Computed values

r2SCAN meta-GGA gives interstitial O at the 30° Shockley partial in Si (space group Fd-3m) (Burgers vector 1/6⟨112⟩, line along ⟨110⟩, glide plane (111), core structure: glide set, with its core atoms paired along the line, one defect per 15.4 Å of line) (remark: this method missed its lab check) a binding energy to the dislocation (positive if they attract, Fermi level 0.14 eV above the valence band) of 0.92 eV and a binding energy to the dislocation (positive if they attract, Fermi level 0.73 eV above the valence band) of 0.92 eV.

dielectric-dependent r2SCAN hybrid on r2SCAN geometries gives interstitial H at the perfect screw dislocation in cubic germanium (Ge) (space group Fd-3m, no. 227) (Burgers vector 1/2⟨110⟩, line along ⟨110⟩, core structure: glide set, reconstructed with a double period, one defect per 16.1 Å of line) (remark: the same calculation in r2SCAN missed its lab check in Si; an electronic state is unsure) a binding energy to the dislocation (positive if they attract, Fermi level 48% of the way up the gap, charge 0 at the core and +1 in the bulk) of 0.88 eV.

HSE06 on r2SCAN geometries predicts that the C vacancy at the C-core 90° Shockley partial in the basal plane of hexagonal carborundum (SiC) (space group P6<sub>3</sub>mc, no. 186) (4H polytype, Burgers vector 1/3⟨1-100⟩, line along ⟨11-20⟩, glide plane (0001), core structure: glide set, with the double-period reconstruction, one defect per 12.3 Å of line) (remark: the same calculation in r2SCAN missed its lab check in Si) has a binding energy to the dislocation (positive if they attract, Fermi level 0.49 eV above the valence band) of 1.50 eV and a binding energy to the dislocation (positive if they attract, Fermi level 2.91 eV above the valence band) of 4.07 eV.

r2SCAN on RPBE geometries gives Mg substituting for Co at the basal ⟨a⟩ edge dislocation in hexagonal cobalt metal (Co) (space group P6<sub>3</sub>/mmc, no. 194) (dislocation with 1/3⟨11-20⟩ Burgers vector on the (0001) slip plane, line parallel to ⟨1-100⟩, supercell length 8.7 Å per defect along the line) (remark: this method missed its lab check in other metals; this method wrongly puts fcc cobalt below hcp) a binding energy to the dislocation (positive if they attract) of 0.46 eV.